1. Si(110) surface with all other sites capped by H, band of the Ge-Cl stretch of Cl bonded to Ge (mixed with the motion of the slab's own bonds; one mode per cell) at the reacting site after the step SiH2Cl2(g) → SiH2Cl* + Cl* (at two bonded surface atoms (bare Ge and bare Ge)), 1.3 nm² cell: rev-vdW-DF2 (remark: the product may have lower forms; less sure, as it couples to atoms that were held) harmonic frequency 347 cm⁻¹
2. β-Si3N4(0001) functionalized with NH2 at 6.0/nm² and NH at 6.0/nm², band of the bend of NH bonded to two Si (mixed with the antisymmetric Si-N stretch of NH bonded to two Si; the higher in wavenumber of 2 such; 9 modes per cell), 1.5 nm² cell: rev-vdW-DF2 (remark: such values missed their lab check in r2SCAN+rVV10) ω_harm (intensity-weighted mean) 1188 cm⁻¹
3. alpha-cristobalite SiO2 (101) surface carrying 4.9 × 10¹⁴ single silanols/cm², band of the Si-O stretch of OH bonded to Si (mixed with the motion of the slab's own bonds; bend of OH bonded to Si; the higher in wavenumber of 2 such; one mode per cell) at the reacting site after the step O-H* + SiPh(OMe)3 → O-SiPh(OMe)2* + MeOH, 1.6 nm² cell: rev-vdW-DF2 (remark: such values missed their lab check in r2SCAN+rVV10; the product may have lower forms) harmonic frequency 983 cm⁻¹
4. monoclinic HfO2 [No. 14], complex formed by a Si dopant on a Hf site and a N interstitial, charge +3, C1 symmetry, local vibrational mode: the 3rd highest of 4: r2SCAN (remark: its lab check passed, but had no case like this; may lie within the host's longitudinal optical band) harmonic vibrational frequency 852 cm⁻¹, harmonic LVM frequency (defect nitrogen as ¹⁵N instead of ¹⁴N) 843 cm⁻¹, wavenumber ν̃ in the harmonic approximation (Si-30 replacing Si-28 on the defect's Si site) 851 cm⁻¹, harmonic vibrational frequency with ¹⁸O substituted for ¹⁶O at an O site 1.38 Å from the defect N atom 841 cm⁻¹
5. wurtzite GaN [No. 186], complex formed by a Li dopant on a Ga site and a Si dopant on a Ga site, charge -1, Cs symmetry, local vibrational mode: the highest of 5 found about its light atoms, mainly a stretch of N-Si: RPBE at r²SCAN's lattice (remark: further local modes may be missing) harmonic vibrational frequency 863 cm⁻¹
6. diamond-cubic Ge [No. 227], complex formed by Sb on a lattice site and a H interstitial, at the measured lattice, charge 0, C3v symmetry, local vibrational mode: the highest of 2, mainly a stretch of Ge-H: HSE06 (remark: the cell may be too small) harmonic wavenumber for a supercell of 64 lattice sites with single-k-point sampling 1726 cm⁻¹
7. AlN(10-10) surface with each top-layer Al capped by one NH2 and each top-layer N by one H, gain peak (mostly the antisymmetric C-H stretch of CH3 bonded to C) in the infrared difference spectrum (after less before, reacting groups only, field normal to the surface, 20 cm-1 line width) of the step N-H* + Hf(NEtMe)4 → N-Hf(NEtMe)3* + HNEtMe, 0.9 nm² cell: r²SCAN+rVV10 (remark: noisy force constants; the product may have lower forms) harmonic frequency 3092 cm⁻¹
8. bixbyite In2O3 [Ia-3], Ga on In's site next to interstitial O, charge +2, C1 symmetry, local vibrational mode: the highest of 2: r2SCAN (remark: its lab check passed, but had no case like this) harmonic vibrational frequency 905 cm⁻¹, harmonic LVM frequency with the defect's ¹⁶O replaced by ¹⁸O 878 cm⁻¹